When the (11-20) face of trigonal MgAl2 in P-3m1, #164 (7.4-Å-thick slab) is calculated with vdW-DF-C09 (remark: doubtful: it includes the strain energy of another functional's geometry), the surface energy is 1.08 J/m².
When the (11-20) face of rhombohedral LaLuCO in R3m, #160 (5.3-Å-thick slab) is calculated with MACE-MPA-0 (machine-learned potential), the surface energy is 1.43 J/m².
We ran PET-OMat-S (machine-learned potential) on the (11-20) face of trigonal In3GaN3As in P3m1, #156 (7.1-Å-thick slab) and found that its surface energy is 0.49 J/m².
We ran GGA-PBEsol on the (10-10) surface of alpha-Ta2C in P-3m1 (13.5 Å film) (remark: doubtful: it includes the strain energy of another functional's geometry) and found that its surface energy is 4.02 J/m².
We ran MACE-MPA-0 (machine-learned potential) on the (1 0 0) face of monoclinic PdAg2 in C2/m, #12 (4.2-Å-thick slab) and found that its surface energy is 1.15 J/m².
When the (010) surface of HfZrO4 in Pmmn (7.2 Å film) is calculated with GGA-PBEsol, the surface energy is 1.12 J/m².
We ran SevenNet-l3i5 (machine-learned potential) on the (1 0 0) face of monoclinic Au3CuSn4 in C2/m, #12 (5.4-Å-thick slab) and found that its surface energy is 0.56 J/m².
We ran PW91 on the (1 1 0) face of tetragonal TiNbRu2 in P4/mmm, #123 (4.3-Å-thick slab) (remark: doubtful: it includes the strain energy of another functional's geometry) and found that its surface energy is 2.08 J/m².
When the (010) surface of Ta2O5 in Pmmn (6.5 Å film) is calculated with MACE-MPA-0 (machine-learned potential), the surface energy is 0.70 J/m².
When the (100) surface of TiAl2 in Cmmm (3.9 Å film) is calculated with r²SCAN (remark: doubtful: it includes the strain energy of another functional's geometry), the surface energy is 1.87 J/m².
When the (11-20) face of trigonal MgZnSSe in P3m1, #156 (6.1-Å-thick slab) is calculated with RPBE+D3 (remark: doubtful: it includes the strain energy of another functional's geometry), the surface energy is 0.51 J/m².
When the (110) surface of anatase-type SnO2 in I41/amd (5.7 Å film) is calculated with CHGNet 0.3.0 (machine-learned potential), the surface energy is 0.94 J/m².
We ran GGA-PBE on the (001) surface of rock-salt SnTe in Fm-3m (9.4 Å film) (remark: doubtful: it includes the strain energy of another functional's geometry) and found that its surface energy is 0.19 J/m².
We ran r²SCAN on the (10-10) face of hexagonal W2AlN in P63/mmc, #194 (7.4-Å-thick slab) (remark: doubtful: it includes the strain energy of another functional's geometry) and found that its surface energy is 2.79 J/m².
We ran r²SCAN on the (10-10) face of trigonal CoCuSn2 in P-3m1, #164 (3.4-Å-thick slab) and found that its surface energy is 1.12 J/m².
When the (11-20) face of rhombohedral ReRu in R-3m, #166 (6.8-Å-thick slab) is calculated with LDA (VWN) (remark: doubtful: it includes the strain energy of another functional's geometry), the surface energy is 3.53 J/m².
We ran r²SCAN on the (11-20) surface of wurtzite InSb in P63mc (11.4 Å film) (remark: doubtful: it includes the strain energy of another functional's geometry) and found that its surface energy is 0.39 J/m².
When the (1 1 0) face of tetragonal AuPt in P4/mmm, #123 (7.9-Å-thick slab) is calculated with EAM (force field), the surface energy is 0.84 J/m².
We ran r²SCAN on the (11-20) face of rhombohedral Al2CO in R3m, #160 (9.7-Å-thick slab) (remark: doubtful: it includes the strain energy of another functional's geometry) and found that its surface energy is 1.46 J/m².
When the (1 0 0) face of monoclinic TiNbGe2Si2 in C2, #5 (6.5-Å-thick slab) is calculated with GGA-PBEsol (remark: doubtful: it includes the strain energy of another functional's geometry), the surface energy is 1.93 J/m².
We ran GGA-PBEsol on the (0 1 0) face of orthorhombic NbSn2 in Fddd, #70 (9.8-Å-thick slab) and found that its surface energy is 1.31 J/m².
When the (11-20) surface of HfTiTaN3 in P3m1 (7.7 Å film) is calculated with r²SCAN (remark: doubtful: it includes the strain energy of another functional's geometry), the surface energy is 2.65 J/m².
We ran GGA-PBE on the (11-20) face of rhombohedral CoCuSi4 in R-3m, #166 (7.7-Å-thick slab) (remark: doubtful: it includes the strain energy of another functional's geometry) and found that its surface energy is 1.12 J/m².
When the (10-10) surface of Cu5Zn in P-3m1 (8.8 Å film) is calculated with GGA-PBE (remark: doubtful: it includes the strain energy of another functional's geometry), the surface energy is 1.25 J/m².